Simulation summary

## rhombohedral MnNi2Zn4 in R-3m, No. 166
MACE-MPA-0 (machine-learned potential) results
bulk modulus: 91 GPa